Computed values

When intermetallic Li2Ag3In3 (space group Cm) is calculated with PET-OMAD-S (machine-learned potential), the bulk modulus is 62 GPa.